GaAlAs₂ (space group Pmc2₁, orthorhombic), neutral V_Al defect, 32-atom cell, μ_i = μ_i(pure element) by PBE → defect formation enthalpy ΔH_f 3.73 eV
silicon(IV) oxide (space group C2, monoclinic), As_O defect (site 5 of 5), 1 in every 24 substituted by PBEsol → net μ_spin per cell 1 μB, maximum local spin moment 0.385 μB